{"compound": "rhombohedral Rb2HfTe3O12", "space_group": "R-3m, no. 166", "method": "r²SCAN", "ε_misfit on Si(111) (best match with symmetry retained) [%]": 6.6, "misfit strain for the best simple symmetry-preserving match to Si(111) [%]": 6.6, "epitaxial strain on Si(111) (best simple match) [%]": 6.6}